Ni₂Pt₃Au₂ intermetallic (No. 139) by r2SCAN => K_0 205 GPa
silver palladium fluoride (Ag₇PdF₄) (No. 156) by r2SCAN => mean atomic volume 14.6 A^3/atom
Ga₁₅Al₁₆Si₂As₃₁ (No. 160) by HSEsol => formation enthalpy -0.48 eV atom⁻¹
RuInSi₂P₅(100) (No. 1) by r2SCAN (remark: may be polar) => specific surface energy 1.08 J m-2
calcium ruthenium germanide (Ca₃Ru₄Ge₄) (No. 217) by r2SCAN => magnetization M 0.00 μ_B/atom
yttrium platinum oxide (YPt₆O₈) (No. 200) by r2SCAN => formation enthalpy -1.09 eV atom⁻¹
ruthenium iridium silicide (Ru₄IrSi₅) (No. 166), H in an interstitial position (Hᵢ) by r2SCAN (remark: sensitive to the k-mesh) => binding energy E_b of one inserted H atom -1.62 eV
HgAuTeI(012) (No. 51) by r²SCAN+rVV10 => specific surface energy 0.22 J m-2
molybdenum zinc nitride (Mo₃Zn₂N) (No. 213), (211) slab by r2SCAN => work function 4.08 eV
Ge17Se2 (R-3m) by PBEsol => formation enthalpy -0.02 eV atom⁻¹
copper platinum oxide (CuPt₃O₄) (No. 223) by r2SCAN => shear elastic modulus 43 GPa, elastic modulus 123 GPa
NiNb2O6 (P42/mnm) by r2SCAN => crystal density 5.58 g/cm³, E_hull (compound itself excluded from the hull) 29 meV per atom, cohesive energy of the solid 6.36 eV atom⁻¹